Computed values

Within DFT (r2SCAN), B at the Σ13 (320)[001] symmetric tilt grain boundary in fcc Cu (1.45 solute atoms per nm²) (remark: this method missed its lab check) is found to have a segregation energy from its most stable site in bulk Cu (negative if bound) (most stable site) of -1.58 eV.

Within DD-r2SCAN, the point defect Sb_Ga in zinc-blende GaP (M_tot = 0 μ_B at q = 0, M_tot = 1 μ_B at q = -1) (remark: from an extrapolated curve; such values missed their lab check) is found to have a relaxation energy (charge -1, from the geometry of charge 0) of 0.33 eV and a Huang Rhys factor (charge -1, from the geometry of charge 0) of 33.

Within DFT (r2SCAN), an O atom (bonded to 1 Ga and 2 Zn; 1.64 Å from the defect) at interstitial H (charge -1; as a hydroxyl; nearest metals Zn at 2.3 Å, Zn at 2.5 Å, Zn at 2.6 Å, Zn at 2.6 Å and Ga at 2.8 Å) in amorphous gallium zinc oxide with an atomic Ga:Zn ratio of 1:1 (remark: such values missed their lab check; a learned potential made the glass; metals trap two of the electrons) is found to have a quadrupole coupling C_Q of ¹⁷O of 3.48 MHz and a field-gradient asymmetry η of 0.28.

an Li atom dissolved interstitially in amorphous Ta4N (atom relaxed after insertion at the largest voids, unweighted mean over sites) was studied in RPBE on r2SCAN geometries (remark: the same calculation in r2SCAN missed its lab check; a learned potential made the glass; other atoms move most in some hops; single hops understate the barrier to diffusion), where its barrier of the easiest single hop equals 1.77 eV and its solution energy at the easiest hop's saddle (against bulk Li) equals 2.15 eV.

solid Zr(C5H5)2(CH6B)Cl (CH6B has SMILES [BH3-]C) (P21/c phase, molecular solid, 8 formula units in each primitive cell) was studied in PBE0-D4//rev-vdW-DF2 (remark: the same calculation in rev-vdW-DF2 missed its lab check on differences between like compounds), where its static sublimation energy (no vibrations) equals 102.4 kJ/mol, its sublimation enthalpy at 298 K (estimated as the static energy minus 2RT) equals 97.5 kJ/mol and its D4 dispersion part of the static sublimation energy equals 92.7 kJ/mol.

W–O bond cleavage in WO2(OH)-OWO2OH (a cluster model of WO3) by F⁻ in aqueous solution (explicit solvation by 2 further H2O, 1 mol dm⁻³ etchant, mechanism in which the metal first coordinates the new ligand) was studied in ωB97M-V/C-PCM//B3LYP-D4 (remark: this method missed its lab check; the metal has fewer neighbors than in many solids, so may react far more easily than its film; the metal may hold too few waters; ωB97M-V's barriers on metals are below measured ones; forms with a further bridge, which can be much lower, were left out), where its Gibbs energy barrier at 25 °C (largest rise from the reactants or any minimum reached first) equals 33.8 kJ/mol and its log10 of the Eyring rate per bond in s⁻¹ (25 °C, 1 mol/L of etchant) equals 6.9.

Within HSE06-D3(BJ)//r2SCAN+rVV10, the etch step (*Ge)GeF3 + HF(g) + H2O(g) → *GeH + GeF4(g) + H2O(g) (HF breaking the last Ge-Ge back bond, with H2O as the proton's relay; once the site has reacted with 2 HF) on H-terminated Ge(111) (one H per surface Ge atom) (A_cell = 1.25 nm²) (remark: not checked against measurements; may include the relief of strain in an etched pit; other bonds change too) is found to have a reaction energy (from the separated reactants to the adsorbed products, before desorption) of 0.52 eV.

The band of the bend of OH bonded to three Ti (6 modes per cell) at the reacting site before the step O-H* + MoO2Cl2 → O-MoO2Cl* + HCl on TiN(111) with a full layer of O where the next N would be and H on 1/3 of those O (0.9 nm² per periodic cell) was studied in r2SCAN+rVV10 (remark: such values missed their lab check in r2SCAN+rVV10; an idealized termination; less sure, as it couples to atoms that were held), where its harmonic wavenumber of the band's lowest mode equals 618 cm-1 and its harmonic wavenumber of the band's highest mode equals 640 cm-1.